First-principles data

transition state for diffusion of B into the Si-terminated tetragonal MoSi2(112) surface, boron coverage 1.2 nm⁻², connecting the most favorable sites on the surface and at most 2.15 Å beneath it by rev-vdW-DF2 => Δz of B from the topmost clean-surface atoms (positive outward) -0.13 Å, distance between B and the closest Si atom 2.01 Å, distance between B and the closest Mo atom 2.20 Å, Bader charge on B -1.34 e
hydroxylated α-cristobalite SiO2(101) with 4.9 single silanols per nm², reaction O-Hf(NEt2)3* + NH3 → O-Hf(NH2)(NEt2)2* + HNEt2 (co-reactant's ligand exchange; following O-H* + Hf(NEt2)4 → O-Hf(NEt2)3* + HNEt2; the grafted Hf is bonded to one O and one OH of the surface), 1.63 nm² surface cell by r²SCAN+rVV10 => transition-state interatomic distance of the H–N bond made in the reaction 1.31 Å, transition-state interatomic distance of the Hf–N bond made in the reaction 2.29 Å, transition-state interatomic distance of the N–H bond broken in the reaction 1.31 Å, transition-state interatomic distance of the Hf–N bond broken in the reaction 2.24 Å, lower bound on ν‡ (imaginary mode, absolute value) 1262 cm-1
gaseous AlMe2(vinyl)⁺, doublet, cation of: dimethyl(vinyl)aluminium by ωB97X-D3(BJ) => Al partial atomic charge (Hirshfeld) 0.70 e, lowest Hirshfeld charge on a single methyl ligand -0.07 e, most positive Hirshfeld partial charge among the CH3 ligands -0.06 e, Hirshfeld group charge q(CH=CH₂) 0.43 e, Hirshfeld spin population on the Al atom 0.09, minimum Hirshfeld spin population of an individual coordinated methyl group 0.01
gaseous SiMe(NH2)2, name: diamido(methyl)silicon by ωB97M-V//ωB97X-D3(BJ) => root-mean-square orbital radius r_rms of the electron removed by vertical ionization 1.8 Å